r2SCAN predicts that the Ce(C) defect in carbon (C) (Fd-3m, no. 227) has a distance from the Ce atom to its nearest neighbour, C (charge +2) of 1.85 Å, a displacement of the Ce atom from the lattice site (charge +2) of 0.34 Å, a distance from the Ce atom to its nearest neighbour, C (charge +1) of 1.89 Å, a displacement of the Ce atom from the lattice site (charge +1) of 0.25 Å, a distance from the Ce atom to its nearest neighbour, C (charge 0) of 1.97 Å and a displacement of the Ce atom from the lattice site (charge 0) of 0.05 Å.